In2SnTeO8 (Cmmm), (010) surface, 7.0 Å film
functional: DFT-LDA
valence band maximum below the vacuum level: 7.82 eV

Mg14YMn (No. 187), neutral Y-on-Mg antisite defect (next to 10 Mg, 1 Mn and 1 Y), 32-atom supercell
functional: PBEsol+DMFT
highest long-lived on-site d-electron moment in the paramagnetic (PM) phase: 3.608 Bohr magnetons
highest instantaneous on-site magnetic moment of the d electrons: 3.692 Bohr magnetons

Co2PtNi8(001) (No. 12), 16.1 Å thick film
functional: r²SCAN
DOS near E_F (about ±0.2 eV): 0.999 states/eV per atom
spin polarization near the Fermi level: -69.66 %
highest spin moment of any atom: 2.135 Bohr magnetons

magnesium cyanamide, (11-20)-oriented film, ~8 Å thick, outermost Mg replaced by Ba
functional: DFT-LDA
valence band maximum below the vacuum level: 2.95 eV

Al2BP3 (Imm2), (100) surface, 3.6 Å film
functional: r²SCAN
conduction band minimum below the vacuum level: 3.82 eV

rock-salt aluminum nitride
functional: HSE
theoretical widest band gap in the vicinity of the Fermi level: 6.035 eV
theoretical energy gap between occupied and unoccupied states: 6.035 eV
experimental value: AlN (phase not stated): band gap 6.2 eV (298 K, second group's measurement, ±0.1 eV, optical absorption)

Hf2Al(100) (No. 140), 16.9 Å thick film
functional: BLYP
remark: doubtful: it includes the strain energy of another functional's geometry
γ_surf: 1.66 J/m^2

Rh5Cu (P4/mmm), (101) surface, 10.4 Å film
functional: SOGGA
DOS near E_F (about ±0.2 eV): 1.477 states/eV per atom

SrCa2ZnN (No. 123), neutral vacancy on the Zn sublattice, 30-atom supercell, referenced to the pure elements
functional: r²SCAN+SOC
E_form: 0.45 eV

Ta5Mo2, (001)-oriented film, thickness ≈ 14 Å, indexed as {310} in the underlying cubic cell, V substituted for the outermost Ta
functional: DFT-LDA
work function Φ: 3.57 eV

Cd5ZnSe5Te (No. 25), Ga at the Cd position (site 5 of 5), 1 out of 10
functional: r²SCAN
a: 4.315 Å
lattice constant b: 4.343 Å
cell length c: 18.35 Å
average distance from the impurity site to the 4 nearest atoms: 2.555 Å
change in average atomic volume: -0.415 %

Ti3Co2Cu(10-10) (No. 164), 10.9 Å thick film
functional: r²SCAN
remark: doubtful
DOS near E_F (about ±0.2 eV): 0.699 states/eV per atom
spin polarization near the Fermi level: 12.08 %
highest spin moment of any atom: 1.536 Bohr magnetons

MgZn2SSe2 (No. 44)
functional: r²SCAN
a: 3.994 Å
lattice constant b: 4.013 Å
cell length c: 17.02 Å

Sn4Hg2SeS2Te3 (No. 6)
functional: r²SCAN
onset of the high-absorption region (α ≥ 10/μm): 1.215 eV
reflectivity at 589 nm: 47.60 %
refractive index at a wavelength of 589 nm: 3.810
extinction coefficient k at 589 nm: 2.439
refractive index at a wavelength of 193 nm: 1.325
extinction coefficient k at 193 nm: 1.810

Ta2Mn(001) (No. 139), 19.3 Å thick film
functional: HSE03
theoretical band gap E_g: 0.00 eV

ordered In0.25Al0.75Sb(010) (No. 8), 4.4 Å thick film
functional: HSE12
theoretical smallest direct gap: 2.289 eV

Ga2AlPAs2 (No. 156), Si at the Al position (next to 1 As and 3 P), 1 out of 8
functional: r²SCAN
remark: doubtful: the k-mesh, or the interpolation on it, may be too coarse
theoretical widest band gap in the vicinity of the Fermi level: 0.824 eV

In2GaAlP4 (No. 121), Si at the Al position, 1 out of 4
functional: r²SCAN
a: 5.693 Å
cell length c: 11.27 Å
average distance from the impurity site to the 4 nearest atoms: 2.296 Å
change in average atomic volume: -0.262 %

CoSi4 (No. 139), Ni at the Co position, 1 out of 5
functional: r²SCAN
ΔE_sub: 0.62 eV

α-nickel molybdate, In at the Ni position (site 2 of 2), 1 out of 4
functional: r²SCAN+rVV10
net spin magnetic moment per cell: 5 Bohr magnetons
highest spin moment of any atom: 1.668 Bohr magnetons

Sc4Ga2Ge3O15 (No. 9)
functional: MACE-MPA-0 (machine-learned potential)
incompressibility: 136 GPa

TaPd3(001) (No. 59), 4.8 Å thick film
functional: GGA-PBEsol
γ_surf: 1.91 J/m^2

CuIr2Al4 (No. 123)
functional: PET-OMat-S (machine-learned potential)
E_form: -0.60 eV/atom

Ga3NAsSb(010) (No. 44), 5.9 Å thick film
functional: MS-PBEl
work function Φ: 4.27 eV